Calculated properties

DFT-HSE06 predicts that Mg on Al's site next to interstitial H in wurtzite AlN in P63mc (charge -1, spin 1/2, about Cs symmetry, nucleus: Al with 4 N at 1.84 to 1.91 Å, 3.9 Å from the atom with the most spin, mean of 2 alike) (remark: this charge is never the stable one) has a ²⁷Al quadrupolar coupling constant of -3.81 MHz, an EFG asymmetry parameter η of 0.60, an integrated spin magnetization in the atom's Voronoi volume of 0.015 electrons, a Ns↑ − Ns↓ in the atom's PAW sphere of 0.005 electrons, an integrated p spin density inside the atomic PAW sphere of 0.008 electrons and a d-orbital spin population in the atom's PAW sphere of 0.002 electrons.